DFT results

Task: estimate the hybrid DFT (HSE06) result for Ta2WFe in P4/mmm (ferromagnetic configuration).
Answer: electronic density of states near the Fermi level (within about 0.4 eV) 0.549 states/eV per atom, spin polarization near E_F 20.25 % and highest spin magnetic moment among all atomic sites 2.323 μB